DFT results

oxidative attack of H2O2 on the Si–Si bond of SiF3–Si(SiH3)3 (a cluster representing silicon) in water, 3 further explicit waters, etchant at 1 mol/L, multistep oxidation | PBE0-D3(BJ)/SMD//B3LYP-D4 (remark: this method missed its lab check) | Gibbs energy barrier at 25 °C (largest rise from the reactants or any minimum reached first): 42.2 kJ/mol | log10 of the Eyring rate per bond in s⁻¹ (25 °C, 1 mol/L of etchant): 5.4